Calculated properties

At the r²SCAN level, an Os substitutional on vanadium in vanadium aluminum carbide (V2AlC) [P63/mmc, hexagonal] shows an Os site moment, m(Os) of 0 μ_B, a V_rel of 1.2 Å3, a minimum Os-C distance of 2.09 Å and a minimum Os-Al distance of 2.65 Å.